Simulation summary

Q: What does PBEsol on HSE06 geometries give for a complex of a N-for-C substitution and H in an interstitial position (N(C)–H(i)) in 4H-SiC (4H polytype, charge +1, spin 1/2, on the quasi-cubic site of C, about Cs symmetry, nucleus: Si with 4 C at 1.88 to 1.90 Å, 3.94 Å from the atom with the most spin, mean of 2 alike) (remark: this charge is never the stable one; the isotropic part lacks core polarization)?
A: The isotropic ²⁹Si hyperfine coupling a is -27.9 MHz and the axial ²⁹Si hyperfine coupling b (A∥ = a + 2b) is -4.09 MHz.